First-principles data

Calculations on rocksalt rubidium iodide with rSCAN yield a calculated direct band gap of 4.352 eV. In the lab, it shows a band gap of 6.15 eV (NaCl structure).